Simulation summary

Calculations on Ag(111) on Mg-ended KMgF3(001) (cubic perovskite structure) with r2SCAN+rVV10 yield an interface distance d$_{int}$ of 2.92 Å.
Calculations on Pm-3m RbGeI3(100) on P4/nmm BaHfN2(001) with r2SCAN+rVV10 with HSE06 band edges yield a VBO (RbGeI$_{3}$ relative to BaHfN$_{2}$) of -0.120 eV and a CBO (RbGeI$_{3}$ relative to BaHfN$_{2}$) of -1.90 eV.
With r2SCAN+rVV10, we obtain for Zr$_{2}$Ni(110) on top of ZrSe$_{2}$(0001) a shortest interatomic distance across the interface of 2.62 Å and an interface dipole Δ of -1.79 eV.
Calculations on a SnS$_{2}$/MoS$_{2}$ van der Waals heterostructure with r2SCAN+rVV10 with HSE06 band edges yield a CBO (SnS$_{2}$ relative to MoS$_{2}$) of -0.758 eV.
With r2SCAN+rVV10, we obtain for Pmmn RuB2(001) on P-31m Ta2N(11-2-1) a W$_{sep}$ of 4.73 J m-2, a shortest interatomic distance across the interface of 2.18 Å and a ΔΦ (RuB$_{2}$ relative to Ta$_{2}$N) of -0.806 eV.
Calculations on YNiSb(100) on a ThCl$_{4}$(001) substrate with r2SCAN+rVV10 with HSE06 band edges yield a VBO (YNiSb relative to ThCl$_{4}$) of 4.58 eV and a CBO (YNiSb relative to ThCl$_{4}$) of -0.0951 eV.
With r2SCAN+rVV10 with HSE06 band edges, we obtain for Zn(0001) deposited on La$_{2}$Si$_{2}$O$_{7}$(001) (remark: this method failed a lab check: a barrier's change between two metals on one substrate) an n-type Schottky barrier of 2.53 eV and a p-type Schottky barrier of 4.42 eV.
Calculations on rock-salt BaO (Fm-3m) with r²SCAN yield a work of adhesion at the interface with Ag(001) calculated with the r2SCAN functional of 0.38 J m-2.